Simulation summary

Formula	Space group	System	Theory	Remark	Result
La2Si3N4O3	P-421m	(100) surface, 7.8 Å film	r²SCAN	doubtful: it includes the strain energy of another functional's geometry	surface energy 2.3 J/m²
HfS2Se2Zr	C2/m	sheet, 2-layer	LDA	-	electron affinity 5.6 eV
Hf2ZrSnO8	Pm	-	LAK	-	hole mass (harmonic mean over directions) 1.520 m_e
CoNiPt2Si2	R3m	-	PBE	-	lattice constant a 3.850 Å; lattice constant c 19.56 Å; density 11.19 g/cm³; mean distance to the nearest neighbour 2.308 Å; shortest distance between two atoms 2.257 Å